r2SCAN+SOC gives Ta₂WMo₂ (010) in Fmm2 (film 6.8 angstroms in thickness) a surface energy γ of 3.02 J/m^2.